Simulation summary

- tetragonal LaO4V, (001) biaxial strain, ε = +0.75%: r²SCAN energy relative to the unstrained cell 0.833 meV/atom, mean in-plane stress, positive in tension 1.411 GPa
- GaTi2 (Cmcm, No. 63), under +3% shear between [001] and [100]: PET-OMat-S (machine-learned potential) energy relative to the unstrained cell 2.954 meV/atom, shear stress 1.950 GPa
- C2Lu2N4O (C2/c, No. 15), biaxially strained by -1.5% in the (001) plane, cell otherwise fixed: r²SCAN energy relative to the unstrained cell 5.899 meV/atom, mean in-plane stress, positive in tension -4.834 GPa
- AgBaSe3Y (Cmcm, No. 63), (001) biaxial strain, ε = +2%: PBEsol energy relative to the unstrained cell 6.113 meV/atom, mean in-plane stress, positive in tension 1.942 GPa
- BaLi2O4Si (I-42m, No. 121), (100) biaxial strain, ε = +1%: rigid-ion Morse (force field) energy relative to the unstrained cell 0.861 meV/atom, mean in-plane stress, positive in tension 1.090 GPa
- CdHgSSe (Ima2, No. 46), (001) biaxial strain, ε = +1%: Stillinger-Weber (force field) energy relative to the unstrained cell 1.440 meV/atom, mean in-plane stress, positive in tension 0.865 GPa
- Ag2Al9Cu4 (C2/m, No. 12), +0.75% [010] uniaxial strain: EAM (force field) energy relative to the unstrained cell 0.283 meV/atom, uniaxial stress, positive in tension 0.765 GPa
- MgO5Zn4 (Immm, No. 71), (001) biaxial strain, ε = +1%: PBEsol energy relative to the unstrained cell 1.739 meV/atom, mean in-plane stress, positive in tension 3.087 GPa
- C2Mg (P42/mnm, No. 136), (100) biaxial strain, ε = +3%: PBEsol energy relative to the unstrained cell 4.440 meV/atom, mean in-plane stress, positive in tension 1.995 GPa
- cadmoselite (CdSe), under +4.5% shear between [11-20] and [0001]: CHGNet 0.3.0 (machine-learned potential) energy relative to the unstrained cell 1.368 meV/atom, shear stress 0.272 GPa
- Co8MoTi2W (P3m1, No. 156), under +1.8% shear between [0001] and [1-100]: EAM (force field) energy relative to the unstrained cell 0.661 meV/atom, shear stress 0.901 GPa
- BaCd6Zn (P4/mmm, No. 123), (110) biaxial strain, ε = -1%: PET-MAD-S 1.6 (machine-learned potential) energy relative to the unstrained cell 0.852 meV/atom, mean in-plane stress, positive in tension -0.549 GPa